Simulation summary

We ran AM05 on ZrCuAg (I4mm) (on the lattice of ZrPdAg) and found that its electronic density of states near the Fermi level (within about 0.2 eV) is 0.537 states/eV per atom and its mean carrier speed at the Fermi energy is 2.250 10⁵ m/s.

We ran BLYP on Ti5Pd intermetallic (P4/mmm) (remark: doubtful: it relaxed to a cell whose proportions differ from the given one's by over 8%) and found that its electronic density of states near the Fermi level (within about 0.2 eV) is 1.525 states/eV per atom.

We ran vdW-DF on La2Rh2Ag intermetallic (P2/m) (-1.2% (001) biaxial strain) and found that its electronic density of states near the Fermi level (within about 0.2 eV) is 0.552 states/eV per atom.

When NbW (Fd-3m) (-1% uniaxial strain along [001]) is calculated with hybrid DFT (HSE06), the electronic density of states near the Fermi level (within about 0.2 eV) is 0.603 states/eV per atom, the mean carrier speed at the Fermi energy is 7.859 10⁵ m/s, the total energy per atom referenced to zero strain is 1.528 meV atom⁻¹ and the axial stress under uniaxial loading (tensile positive) is -3.131 GPa.

When C1 N1 Nb2 W2 (I-4m2) is calculated with DFT (r2SCAN), the electronic density of states near the Fermi level (within about 0.2 eV) is 0.371 states/eV per atom, the directionally averaged bare plasma frequency is 4.637 eV, the ħω_p,ab is 4.877 eV, the c-axis unscreened plasma energy is 4.116 eV, the direction-averaged ρλ is 12.44 10⁻¹⁶ Ω m² and the in-plane ρ0 × λ (⊥ c) is 11.41 10⁻¹⁶ Ω m².

When Zr3ZnN (zirconium zinc nitride) (Pm-3m) is calculated with DFT (r2SCAN), the electronic density of states near the Fermi level (within about 0.2 eV) is 0.468 states/eV per atom, the directionally averaged bare plasma frequency is 3.564 eV and the direction-averaged ρλ is 17.34 10⁻¹⁶ Ω m².

When Mo2W7 (P-3m1) (on the lattice of Ti2W7) is calculated with LAK, the electronic density of states near the Fermi level (within about 0.2 eV) is 0.348 states/eV per atom.

We ran DFT-PBEsol on GaAlNSb (P-4m2) and found that its electronic density of states near the Fermi level (within about 0.2 eV) is 0.343 states/eV per atom.

When Fe3Cu intermetallic (P63/mmc) is calculated with DFT (LDA), the electronic density of states near the Fermi level (within about 0.2 eV) is 1.592 states/eV per atom, the spin polarization near the Fermi level is -14.28 % and the maximum local spin moment is 2.123 μ_B.

We ran optB86b-vdW on BaSr2Cd intermetallic (I4/mmm) (in the BaSr2Zn lattice) and found that its electronic density of states near the Fermi level (within about 0.2 eV) is 0.947 states/eV per atom.

When CrSe2 (chromium selenide) (R-3m) is calculated with DFT (r2SCAN), the electronic density of states near the Fermi level (within about 0.2 eV) is 0.539 states/eV per atom, the mean carrier speed at the Fermi energy is 3.933 10⁵ m/s, the spin polarization near the Fermi level is 55.97 % and the maximum local spin moment is 2.756 μ_B.

When CoPt8 intermetallic (I4/mmm) (+0.75% (001) biaxial strain) is calculated with hybrid DFT (HSE06), the electronic density of states near the Fermi level (within about 0.2 eV) is 0.586 states/eV per atom, the spin polarization near the Fermi level is -5.04 %, the maximum local spin moment is 2.524 μ_B, the total energy per atom referenced to zero strain is 1.278 meV atom⁻¹ and the half-trace of the in-plane stress tensor (compression negative) is 1.955 GPa.

We ran DFT-PBEsol on Pt2AuCu intermetallic (P4/mmm) (in the Ni2AuCu lattice) and found that its electronic density of states near the Fermi level (within about 0.2 eV) is 0.708 states/eV per atom and its mean carrier speed at the Fermi energy is 5.204 10⁵ m/s.

We ran hybrid DFT (HSE06) on YScCu2 intermetallic (Fm-3m) and found that its electronic density of states near the Fermi level (within about 0.2 eV) is 0.487 states/eV per atom, its mean carrier speed at the Fermi energy is 5.858 10⁵ m/s, its arithmetic mean of the Voigt and Reuss shear moduli is 29.65 GPa, its Hill Young's modulus EH is 78.70 GPa, its elastic stiffness coefficient c11 is 122.2 GPa and its elastic stiffness coefficient c12 is 52.70 GPa.

We ran SG4 on CdY4Zn2Al intermetallic (R-3m) and found that its electronic density of states near the Fermi level (within about 0.2 eV) is 0.879 states/eV per atom.

We ran hybrid DFT (HSE06) on Cu7Ge (copper germanide) (Fm-3m) (sheared by +2.25% between the [110] and [001] axes) and found that its electronic density of states near the Fermi level (within about 0.2 eV) is 0.234 states/eV per atom, its total energy per atom referenced to zero strain is 1.564 meV atom⁻¹ and its tangential stress is 1.742 GPa.

We ran SCAN+rVV10 on NiAuSn (I4/mmm) and found that its electronic density of states near the Fermi level (within about 0.2 eV) is 0.660 states/eV per atom.

When IrRh2Al3 intermetallic (Cmmm) is calculated with DFT (r2SCAN), the electronic density of states near the Fermi level (within about 0.2 eV) is 0.287 states/eV per atom, the directionally averaged bare plasma frequency is 4.605 eV and the direction-averaged ρλ is 19.46 10⁻¹⁶ Ω m².

We ran hybrid DFT (HSE06) on VCrNi8 (P4/m) (+2.4% biaxial strain in the (001) plane, other dimensions held) and found that its electronic density of states near the Fermi level (within about 0.2 eV) is 0.555 states/eV per atom, its total energy per atom referenced to zero strain is 16.88 meV atom⁻¹ and its half-trace of the in-plane stress tensor (compression negative) is 10.05 GPa.

When Ni2AuZn3 (P4/mmm) (on the lattice of Ni2AuCu3) is calculated with HISS (remark: doubtful), the electronic density of states near the Fermi level (within about 0.2 eV) is 0.256 states/eV per atom.

When ZrRuPdGa intermetallic (F-43m) (in the ZrRuCoGa lattice) is calculated with DFT-PBEsol, the electronic density of states near the Fermi level (within about 0.2 eV) is 0.638 states/eV per atom, the mean carrier speed at the Fermi energy is 3.955 10⁵ m/s, the directionally averaged bare plasma frequency is 4.509 eV and the direction-averaged ρλ is 10.37 10⁻¹⁶ Ω m².

We ran r2SCAN+rVV10 on As3 Cd1 Fe1 Sb1 Sn2 (Cm) (remark: not the ground state) and found that its electronic density of states near the Fermi level (within about 0.2 eV) is 0.115 states/eV per atom, its spin polarization near the Fermi level is 8.38 % and its maximum local spin moment is 3.259 μ_B.

When As1 Ge1 Ru2 Sr1 (I4mm) (+3% (001) biaxial strain) is calculated with v2-sregTM, the electronic density of states near the Fermi level (within about 0.2 eV) is 0.473 states/eV per atom.

When ordered In0.5Ga0.5Te (P4/mmm) (P = 1.5 GPa) is calculated with DFT (LDA) (remark: doubtful), the electronic density of states near the Fermi level (within about 0.2 eV) is 0.457 states/eV per atom and the mean carrier speed at the Fermi energy is 7.952 10⁵ m/s.

When ordered PdGe0.5Si0.5 (Pmc21) is calculated with DFT (LDA), the electronic density of states near the Fermi level (within about 0.2 eV) is 0.230 states/eV per atom.

We ran DFT-PBEsol on Ti2MoRu (P4/mmm) and found that its electronic density of states near the Fermi level (within about 0.2 eV) is 0.788 states/eV per atom, its mean carrier speed at the Fermi energy is 4.900 10⁵ m/s, its arithmetic mean of the Voigt and Reuss shear moduli is 82.19 GPa, its Hill Young's modulus EH is 218.0 GPa, its elastic stiffness coefficient c11 is 341.5 GPa and its elastic stiffness coefficient c12 is 157.5 GPa.

We ran HSEsol on Ir (+1.6% (111) biaxial strain) and found that its electronic density of states near the Fermi level (within about 0.2 eV) is 0.744 states/eV per atom and its mean carrier speed at the Fermi energy is 9.280 10⁵ m/s.

We ran rVV10 on Pt3 S2 Se3 Te1 (Cm) ([010] axis strained uniaxially by -2%) and found that its electronic density of states near the Fermi level (within about 0.2 eV) is 0.198 states/eV per atom, its total energy per atom referenced to zero strain is 2.920 meV atom⁻¹ and its axial stress under uniaxial loading (tensile positive) is -2.180 GPa.

We ran DFT-PBEsol on HfIr3 intermetallic (Pm-3m) and found that its electronic density of states near the Fermi level (within about 0.2 eV) is 0.693 states/eV per atom and its mean carrier speed at the Fermi energy is 5.046 10⁵ m/s.

When V2C (P-31m) is calculated with LDA (VWN), the electronic density of states near the Fermi level (within about 0.2 eV) is 0.554 states/eV per atom.

We ran hybrid DFT (HSE06) on ordered RuTa0.5Nb0.5N2 (P3m1) (in the Ti2TaNbN4 lattice) and found that its electronic density of states near the Fermi level (within about 0.2 eV) is 0.344 states/eV per atom.

We ran DFT (r2SCAN) on Ta2Nb3CN4 (P-6m2) and found that its electronic density of states near the Fermi level (within about 0.2 eV) is 0.281 states/eV per atom.